Computed values

Within SCAN, a neutral Hf vacancy in HfPdSi in Pnma, #62 (24-atom supercell, elemental reference states) (remark: doubtful: it includes the strain energy of another functional's geometry) is found to have an E_f of 4.05 eV.
A neutral Mo vacancy (site 2 of 2) in WTiMo₂Se₈ in Pmm2, #25 (24-atom supercell, elemental reference states) was studied in HSE06 (remark: doubtful: it includes the strain energy of another functional's geometry), where its E_f equals 5.41 eV.
Within HSE06, a neutral N vacancy (next to 2 Hf, 1 Ti and 3 Zr) in HfZr4TiN6 in Pm (24-atom cell, from the pure elements) (remark: doubtful: it includes the strain energy of another functional's geometry) is found to have an E_f of 3.18 eV.
A neutral Ge-on-Si antisite (next to 1 Ge and 3 Si) in SnSiGe2 in P3m1 (32-atom cell, from the pure elements) was studied in LDA, where its E_f equals -0.08 eV.
A neutral native K interstitial in K₃CuC₄N₄ in R3c, #161 (48-atom supercell, elemental reference states) was studied in LDA (remark: doubtful: it includes the strain energy of another functional's geometry), where its E_f equals 1.07 eV.
A neutral F vacancy in Cs₂HfF₄Cl₂ in C2/m, #12 (36-atom supercell, elemental reference states) was studied in HSE06, where its E_f equals 6.59 eV.
Within MS1, a neutral Ni vacancy in Mg₂NiAg in P4/mmm, #123 (32-atom supercell, elemental reference states) (remark: doubtful: it includes the strain energy of another functional's geometry) is found to have an E_f of 0.43 eV.
Within LDA, a neutral Ta antisite on the Hf site in HfTa₂C₂ in Immm, #71 (35-atom supercell, elemental reference states) (remark: doubtful: it includes the strain energy of another functional's geometry) is found to have an E_f of 0.90 eV.
A neutral Ni vacancy in CoPtNi₂ in P4/mmm, #123 (32-atom supercell, elemental reference states) was studied in r2SCAN+rVV10 (remark: doubtful: it includes the strain energy of another functional's geometry), where its E_f equals 1.56 eV.
A neutral Pt vacancy (site 3 of 3) in SrPt₃ in R3̄m, #166 (supercell of 36 atoms, under platinum-rich conditions) was studied in HSE06 (remark: doubtful: it includes the strain energy of another functional's geometry), where its E_f equals 2.01 eV.
A neutral Pb vacancy in SrPb₂O₂Cl₂ in C2/m, #12 (28-atom supercell, elemental reference states) was studied in mBEEF (remark: doubtful: it includes the strain energy of another functional's geometry), where its E_f equals 4.02 eV.
A neutral Si vacancy (next to 2 Ge and 2 Si) in ordered Ge₀.₄Si₀.₆ in I4₁, #80 (supercell of 40 atoms, under germanium-rich conditions) was studied in LDA (remark: doubtful: it includes the strain energy of another functional's geometry), where its E_f equals 3.25 eV.